Computed values

[HSE06 ΔSCF on r2SCAN+rVV10 geometries] amorphous HfO2 with 6.7 F per nm², surface Hf atom (bonded to 6 O, and to Cl of the adsorbate; 3.9 Å below the adsorbate-free surface's top heavy atom) beside intact adsorbed TiCl4, coverage 0.84 per nm² (remark: its lab check passed, but had no case like this; one small patch, and a learned potential made the glass; the surface is metastable, as it has a lower form; its calibration, in a metal, may not carry over; a bond of the surface opens; less sure for a transition metal in a compound): Hf 4f7/2 core ionization energy (relative to the vacuum level of the surface with no adsorbate, calibrated using one experimental peak) = 22.44 eV